crystal; case; method; remark; result
bare TiN(100); inhibitor layer of iodoethane (bound by EtI → C2H5* + I*), 1.78 nm² cell; RPBE//r²SCAN+rVV10; "r2SCAN+rVV10 missed its lab check on layers' densities and losses; its electronic state is in doubt"; saturation packing density, limited by available sites or by a loss of over 0.6 eV in energy gain relative to the first molecule 1.7 molecules per nm²
HfO₂(-111) (monoclinic, hydroxylated, terminal OH 2.3/nm², bridging OH 2.3/nm²); inhibitor layer of butanethiol (bound by BuSH + OH* → C4H9S* + H2O), 1.31 nm² supercell; optB88-vdW//r²SCAN+rVV10; "r2SCAN+rVV10 missed its lab check on layers' densities and losses; the full layer is unfavourable at 200 °C and 100 Pa"; saturation packing density, limited by available sites or by a loss of over 0.7 eV in energy gain relative to the first molecule 3.8 molecules per nm²
bare amorphous Al2O3; inhibitor layer of (dimethylamino)trimethylsilane (bound by SiMe3(NMe2) → SiC4H12N* + CH3*), 1.11 nm² cell; r²SCAN+rVV10; "this method missed its lab check on layers' densities and losses; one more molecule would fit; one patch of a glass that a learned potential made"; saturation packing density, limited by available sites or by a loss of over 0.6 eV in energy gain relative to the first molecule 0.9 molecules per nm²
Mo(110), with half a layer of O in threefold hollows (2×1); inhibitor layer of aniline (bound by aniline → C6H6N* + ½ H2), 1.82 nm² cell; optB88-vdW//r²SCAN+rVV10; r2SCAN+rVV10 missed its lab check on layers' densities and losses; saturation packing density, limited by available sites or by a loss of over 0.7 eV in energy gain relative to the first molecule 3.9 molecules per nm²
clean tantalum (110) surface; inhibitor layer of butanethiol (bound by BuSH → C4H9S* + ½ H2), 1.23 nm² supercell; RPBE//r²SCAN+rVV10; r2SCAN+rVV10 missed its lab check on layers' densities and losses; saturation packing density, limited by available sites or by a loss of over 2.0 eV in energy gain relative to the first molecule 4.1 molecules per nm²
Ru(0001), with a quarter layer of O in hcp hollows (2×2); inhibitor layer of butanethiol (bound by BuSH → C4H9S* + ½ H2), 1.76 nm² cell; r²SCAN+rVV10; this method missed its lab check on layers' densities and losses; saturation packing density, limited by available sites or by a loss of over 1.6 eV in energy gain relative to the first molecule 5.7 molecules per nm²
pristine Si–Co–Si trilayer-terminated CoSi₂(111); inhibitor layer of aniline (bound by aniline → C6H6N* + H*), 1.10 nm² supercell; r²SCAN+rVV10; this method missed its lab check on layers' densities and losses; saturation packing density, limited by available sites or by a loss of over 0.6 eV in energy gain relative to the first molecule 3.6 molecules per nm²
wurtzite CoO(0001) with 5.7 bridging OH per nm² (a model of native cobalt oxide); inhibitor layer of bis(dimethylamino)dimethylsilane (bound by SiMe2(NMe2)2 + H* → SiC4H12N* + C2H7N), 1.40 nm² supercell; rev-vdW-DF2//r²SCAN+rVV10; "r2SCAN+rVV10 missed its lab check on layers' densities and losses; this form may be reached only by further steps; this method nearly closes the oxide's gap"; saturation packing density, limited by available sites or by a loss of over 0.5 eV in energy gain relative to the first molecule 2.8 molecules per nm²